Task: estimate the LAK on r2SCAN geometries result for an In atom (bonded to 6 O at 2.11 to 2.28 Å) in amorphous In-Ga-Zn-O (In:Ga:Zn = 10:1:1) (defect-free, quenched sample 3) (remark: such values missed their lab check, which had only other elements; a learned potential made the glass).
Answer: ¹¹⁵In quadrupole coupling C_Q (eQV_zz/h) 69 MHz

Q: What does HSE06 give for an In atom (bonded to 5 O at 2.13 to 2.33 Å; 0.9 Å into the amorphous InGaZnO4 from the interface) in a stack of amorphous HfO2 on amorphous InGaZnO4 (remark: one small model of the interface)?
A: The ground-state intrinsic atomic orbital charge q_IAO of In is 1.17 e.

Task: estimate the ωB97X-D3(BJ) result for the reactant complex of the gas-phase ligand exchange Al(CH3)2Cl + AlCl3 → Al(CH3)Cl2 + Al(CH3)Cl2 (singlet).
Answer: entropy difference ΔS vs. free reactants (298 K, 1 bar) -173.1 J/(mol K), Cl–Al distance for the extra bond between the two reactants 2.23 angstrom, Cl-Al MBO (additional reactant–reactant bond) 0.76 and Σq_Hirshfeld (atoms of reactant 1) 0.08 e

Q: What does PBEsol on HSE06 geometries give for the Ge_{Si}–Ge_{Si} pair in alpha-quartz O2Si in P3221 (charge -1, spin 1/2, about C1 symmetry, nucleus: O with 2 Ge at 1.72 to 1.92 Å, 1.92 Å from the atom with the most spin) (remark: this charge is never the stable one; the sign means little, as η is near 1)?
A: The C_Q(¹⁷O) is 5.88 MHz.

Task: estimate the r²SCAN result for a-InGaZnO4:H_i (charge -1, as a hydroxyl whose O is bonded to Zn at 2.06 Å, Zn at 2.07 Å, In at 2.24 Å, with the next O 2.42 Å from H) (remark: a learned potential made the glass; this method's wavenumbers just missed their lab check).
Answer: harmonic vibrational frequency of the O-H stretch 3688 cm-1, bond length d(O-H) 0.969 angstrom and H Bader charge 0.59 e

Task: estimate the RPBE result for Cu(100) with 25% of its top-layer atoms replaced by Au (remark: the added element's arrangement is assumed).
Answer: work function Φ 4.5 eV

Task: estimate the r²SCAN result for interstitial O at the (103)[010] symmetric tilt grain boundary in C11b MoSi2 (one solute atom per 0.99 nm²) (remark: not checked against measurements).
Answer: ΔW_sep per solute atom (Rice-Wang), solute at the most stable site of either fracture surface, negative for embrittlement -3.40 eV, segregation-induced change in ideal work of fracture per unit area, solute at its most stable site on either fracture surface -0.55 J m⁻² and ΔE_seg,surf vs interstitial site in bulk MoSi2, most stable site on either fracture surface, negative if bound -4.75 eV

Task: estimate the r2SCAN+rVV10 result for a freestanding nanosheet of polar Pmn2_1-phase HfO2 with (101) faces and 6 cation layers (indexed on a 3.4 × 5.1 × 3.8 Å cell, 1×2 cell, with 1 × (O²⁻ added on the positive face and O²⁻ taken off on the negative face) per 52 Å² cell) (remark: not checked against measurements; includes the effect of the field from its faces' net charge; it may have no barrier to the lower form; only metastable).
Answer: surface excess stress per side of the slab, parallel to the 5.09 Å cell axis (negative if compressive) 0.55 N/m, excess stress per surface transverse to the 5.09 Å cell edge (positive values tensile) 3.82 N/m and excess shear stress abs(σ_12) per slab surface (axis 1 along the 5.09 Å lattice vector) 0.31 N/m

Q: What does r²SCAN give for an O atom (bonded to 2 In and 2 Ga; 3.77 Å from the defect) at interstitial H (charge +1; as a hydroxyl; nearest metals Ga at 2.5 Å, Ga at 2.6 Å, Ga at 2.6 Å, In at 2.8 Å and In at 2.9 Å) in amorphous ternary oxide containing indium and gallium in a mole ratio of 2 to 1 (remark: not checked against measurements; a learned potential made the glass; without the cell's charged background, about 0.2 eV higher per unit of positive charge; with the core hole its sign may differ)?
A: The ΔE_B(O 1s, initial state) with respect to the pristine-film O average is 0.47 eV and the change in the atom's initial-state O 1s binding energy on introducing the defect is -0.20 eV.

Task: estimate the r2SCAN with spin–orbit coupling + Boltzmann transport with a constant relaxation time result for Bi3Sr2 in Pnna (r2SCAN structure, axes c < b < a) (remark: the same calculation in r2SCAN missed its lab check on Hall coefficients for a constant mean free path; without dispersion, so weakly bound layers or chains may lie too far apart; so anisotropic that a polycrystal's value can lie far from the mean).
Answer: ordinary R_H at 295 K (H ∥ a, low-field limit, negative if electron-like) 5.92 ×10⁻¹⁰ m³/C, low-field ordinary Hall constant at 295 K for a field applied along the b direction (positive if hole-like) -21.8 ×10⁻¹⁰ m³/C, low-field ordinary R_H (295 K, H ∥ c) -19.9 ×10⁻¹⁰ m³/C and direction-averaged ordinary low-field Hall coefficient R_H at 295 K (negative for electrons) -11.9 ×10⁻¹⁰ m³/C

Task: estimate the rev-vdW-DF2 result for the band of the bend of OH bonded to Zr (3 modes per cell) on hydroxylated monoclinic ZrO2(-111), with 2.3 terminal OH, 2.3 bridging OH and 2.3 H2O per nm² (1.3 nm² cell) (remark: not checked against measurements).
Answer: IR band intensity per simulation cell (electric field along the surface normal) 40 km/mol

Task: estimate the ωB97X-D3(BJ) result for gaseous RhCp(CO)(PH3) (name: carbonyl(cyclopentadienyl)(phosphine)rhodium).
Answer: minimum center–ligand bond length r(Rh–C) 1.839 angstrom, longest center-to-ligand Rh–C distance 2.304 angstrom, r(Rh-P) 2.202 angstrom, carbon–rhodium–cyclopentadienyl angle 138 deg, ∠C–Rh–P 89 deg and angle between the Rh–Cp centroid vector and the Rh–P bond 133 deg